{"formula": "Pd2Pt5P2", "sg": "P-1, no. 2", "xc": "r2SCAN", "reflectivity at 450 nm [%]": 52, "reflectivity at 550 nm [%]": 56, "reflectivity at 633 nm [%]": 58, "reflectivity at 650 nm [%]": 59}
{"formula": "CaLa2YRu", "sg": "P4/mmm, no. 123", "xc": "r2SCAN", "average volume per atom [A^3/atom]": 35}
{"formula": "C18H10Cl6N4", "sg": "C2/c, no. 15", "xc": "r2SCAN+rVV10", "nearest-neighbour C–H distance [Å]": 1.08, "nearest-neighbour C–N distance [Å]": 1.32, "distance between nearest carbon atoms [Å]": 1.38, "nearest-neighbour C–Cl distance [Å]": 1.77}
{"formula": "NaCeTeSe", "sg": "R3m", "xc": "r2SCAN+rVV10 shifted to the HSE06 gap", "n∞": 2.33, "optical dielectric constant": 5.43, "real refractive index (589 nm)": 2.47, "long-wavelength refractive-index anisotropy": 0.119, "birefringence at 589 nm": 0.157, "optical absorption edge at 1 μm⁻¹ (direct transitions only) [eV]": 2.44}
{"formula": "RbIF8", "sg": "P4/nmm, no. 129", "xc": "r2SCAN", "heat of formation [eV atom⁻¹]": -1.8}
{"formula": "Sr2CuGaO3S", "sg": "P4/nmm, no. 129", "xc": "r2SCAN", "modulus of elasticity in shear [GPa]": 58.7, "Young's modulus of elasticity [GPa]": 148, "transverse contraction ratio": 0.26, "density ρ [g/cc]": 5.50, "B [GPa]": 103, "universal elastic anisotropy index": 0.29}
{"formula": "ScZr2P2", "sg": "P4/mbm", "xc": "r2SCAN", "zz component of the Sc electric-field-gradient tensor in its principal axis system [×10²¹ V/m²]": -3.43, "electric field gradient asymmetry η at the scandium nucleus": 0.00, "size of the Sc NMR quadrupolar coupling CQ [MHz]": 18.2, "Sc NQR frequency ν_NQR (highest line) [MHz]": 3.91, "zz component of the Zr electric-field-gradient tensor in its principal axis system [×10²¹ V/m²]": -5.71, "electric field gradient asymmetry η at the zirconium nucleus": 0.02}
{"formula": "Nd3TaO7", "sg": "Cmcm, no. 63", "xc": "r2SCAN", "incompressibility [GPa]": 141}
{"formula": "La3NpO4Cl4", "sg": "P4mm, no. 99", "xc": "HSE06", "computed energy gap [eV]": 2.7}
{"formula": "Ag2CuHF6", "sg": "Pmn21, no. 31", "xc": "r2SCAN", "effective DOS Nv (T = 300 K) [cm^-3]": 5e+20, "spacing between the uppermost valence band and the next one of like spin [eV]": 0.00, "absolute VBM↑–VBM↓ separation [eV]": 0.18}
{"formula": "Cs4TlF5", "sg": "I4, no. 79", "xc": "HSE06", "computed energy gap [eV]": 5.9}
{"formula": "C15H12BrN3O", "sg": "P21", "xc": "r2SCAN+rVV10", "incompressibility [GPa]": 11}
{"formula": "EuPd2(SO4)4", "sg": "C2/m", "case": "151Eu Mössbauer spectrum", "xc": "r2SCAN", "Eu Mössbauer isomer shift with respect to EuF3 [mm/s]": -2.5}
{"formula": "ZrTi3", "sg": "Cmcm", "xc": "r2SCAN", "C44 [GPa]": 42.8, "C55 [GPa]": 42.7, "C66 [GPa]": 43.7}
{"formula": "Ra3SrBi2O9", "sg": "P-3m1, no. 164", "xc": "r2SCAN", "distance to the convex hull [meV per atom]": 0.0, "E_coh [eV atom⁻¹]": 4.56, "density ρ [g/cc]": 8.60, "energy of formation including the spin-orbit interaction [eV atom⁻¹]": -2.077}
{"formula": "TiTaAl", "sg": "Pnma, no. 62", "xc": "r2SCAN", "imaginary part of the dielectric constant due to interband transitions at 0.5 eV": 50, "imaginary part of the dielectric constant due to interband transitions at 0.75 eV": 48, "imaginary part of the dielectric constant due to interband transitions at 1 eV": 41, "imaginary part of the dielectric constant due to interband transitions at 1.25 eV": 35, "imaginary part of the dielectric constant due to interband transitions at 1.5 eV": 28, "imaginary part of the dielectric constant due to interband transitions at 2 eV": 25}
{"formula": "MgIr2Al", "sg": "P4/mmm", "xc": "r2SCAN", "nearest-neighbour Ir–Al distance [Å]": 2.62, "nearest-neighbour Mg–Ir distance [Å]": 2.62}
{"formula": "NaAg2CrCl6", "sg": "P21/c", "xc": "r2SCAN+U", "distance to the convex hull [meV per atom]": 22, "density ρ [g/cc]": 3.83}
{"formula": "Ir2CuZn", "sg": "C2/m, no. 12", "xc": "r2SCAN", "absorption cross section per particle volume (C_abs/V) for a small sphere immersed in water, 400 to 700 nm [μm²/μm³]": 13, "absorption cross section per particle volume (C_abs/V) for a small sphere immersed in water, 700 to 1350 nm [μm²/μm³]": 4.7}
{"formula": "MgPd2Zn2Ga2", "sg": "R-3m, no. 166", "xc": "r2SCAN", "zz component of the Mg electric-field-gradient tensor in its principal axis system [×10²¹ V/m²]": 0.19, "electric field gradient asymmetry η at the magnesium nucleus": 0.00, "size of the Mg NMR quadrupolar coupling CQ [MHz]": 0.897, "Mg NQR frequency ν_NQR (highest line) [MHz]": 0.269, "zz component of the Pd electric-field-gradient tensor in its principal axis system [×10²¹ V/m²]": 2.82, "electric field gradient asymmetry η at the palladium nucleus": 0.00}
{"formula": "Ba2Mg3Ga2", "sg": "C2/m, no. 12", "xc": "r2SCAN", "incompressibility [GPa]": 30}
{"formula": "Ni3Al9Si", "sg": "P63/mmc, no. 194", "xc": "r2SCAN", "CIELAB lightness": 89, "a*": 0.00, "b* value": 2, "CIELAB chroma C*": 2}
{"formula": "Li3Mn2TaS6", "sg": "C2/m", "xc": "r2SCAN", "m* of holes at 9° from the normal to (100) [mₑ]": 0.45, "hole effective mass along b [mₑ]": 0.58, "effective mass of holes at 9° to the c-axis [mₑ]": 0.97}
{"formula": "NbAuGa", "sg": "P21/m, no. 11", "xc": "r2SCAN", "absorption cross section per particle volume (C_abs/V) for a small sphere immersed in water, 400 to 700 nm [μm²/μm³]": 12, "absorption cross section per particle volume (C_abs/V) for a small sphere immersed in water, 700 to 1350 nm [μm²/μm³]": 4.8}